Relaxed structures from a DFT study of these cases:
- cleavage on the (111) plane of RuTi (Pm-3m)
- the (111) surface of RuTi (Pm-3m); cut between atomic planes 0.89 Å apart, with Ti outermost on one side and Ru on the other

They can include metastable forms, forms that only their symmetry keeps from distorting, and reference structures, such as a clean host or a free molecule. Many lattices were held, and may come from another functional. Learned potentials proposed many of the starting structures, and made any amorphous part.

A slab (9 Ru and 9 Ti atoms), relaxed in r2SCAN with the first 4 atoms held:
18
Lattice="4.3363 0 0 2.1681 3.7553 0 0 0 27.5" pbc="T T F"
Ti 0 0 12.446
Ru 4.336 2.504 13.331
Ti 2.168 1.252 14.216
Ru 0 0 15.101
Ru 2.168 1.252 6.496
Ti 0 0 7.174
Ru 4.336 2.504 8.048
Ti 2.168 1.252 8.86
Ru 0 0 9.794
Ti 4.336 2.504 10.658
Ru 2.168 1.252 11.57
Ti 4.336 2.504 15.987
Ru 2.168 1.252 16.868
Ti 0 0 17.764
Ru 4.336 2.504 18.655
Ti 2.168 1.252 19.592
Ru 0 0 20.31
Ti 4.336 2.504 21.149

A slab (9 Ru and 9 Ti atoms, net moment 0.8 μB), relaxed in r2SCAN with the first 4 atoms held:
18
Lattice="4.3363 0 0 2.1681 3.7553 0 0 0 27.5" pbc="T T F"
Ti 0 0 12.446
Ru 4.336 2.504 13.331
Ti 2.168 1.252 14.216
Ru 0 0 15.101
Ru 2.173 1.245 6.486
Ti 6.501 3.751 7.169
Ru 4.336 2.499 8.049
Ti 2.167 1.248 8.857
Ru 2.168 3.752 9.795
Ti 4.336 2.501 10.655
Ru 2.168 1.25 11.569
Ti 4.337 2.505 15.987
Ru 2.169 1.254 16.869
Ti 4.337 0.003 17.765
Ru 4.337 2.507 18.655
Ti 2.169 1.256 19.593
Ru 4.338 0.005 20.312
Ti 4.337 2.509 21.15
